Computed values

| crystal | symmetry | system | theory | remark | isotropic HFCC of ⁸⁹Y [MHz] | A_dip(⁸⁹Y) (A∥ = A_iso + 2A_dip) [MHz] |
|---|---|---|---|---|---|---|
| cubic Y2O3 | Ia-3 | F on O's site next to Hf on Y's site, charge -1, spin 1/2, on the Y site with 6 O at a mean 2.28 Å, about C1 symmetry, nucleus: Y with 5 O at 2.22 to 2.36 Å and 1 F at 2.32 Å, with the most spin | HSE | hardly checked against measurements for such a metal; the orbital term is left out, and may be large; the isotropic part lacks core polarization | -53.5 | -2.97 |